harmonic transition-state theory on rev-vdW-DF2 predicts that the reaction AlI3* → AlI2* + I* on Al-terminated γ-TiAl(110) precovered with 3.7 CH3CH(CH3)O per nm² (1.37 nm² cell) (remark: this method missed its lab check on clean surfaces' barriers; the surface itself rearranges; the layer rearranges into a higher form than its reference, and a lower one may exist; it may split as it lands; the saddle has no imaginary mode on a rigid slab; the search may have missed a lower arrangement of the layer; the barrier may be too low, as DFT didn't follow the whole path; an earlier saddle may be higher; may be too fast, as any rise to the separated fragments isn't counted) has a log₁₀ of the forward rate constant kf (s⁻¹) at 200 °C of 9.8, a log₁₀ of the forward rate constant kf (s⁻¹) at 300 °C of 10.2 and a log₁₀ of the forward rate constant kf (s⁻¹) at 400 °C of 10.6.
harmonic transition-state theory on r2SCAN+rVV10//rev-vdW-DF2 gives the surface reaction SiCl2I_ads → SiCl2_ads + I_ads on Ti5Si3(0001), Si/Ti termination (remark: the same calculation in rev-vdW-DF2 missed its lab check on barriers; run without spin, with rev-vdW-DF2's change with spin added; the program warned about an electronic state) a log₁₀ of the forward rate constant kf (s⁻¹) at 200 °C of 4.6, a log₁₀ of the forward rate constant kf (s⁻¹) at 300 °C of 6.0, a log₁₀ of the forward rate constant kf (s⁻¹) at 400 °C of 6.9 and a log10 of the reverse rate constant in s⁻¹ at 300 °C, per site at unit coverages of -7.2.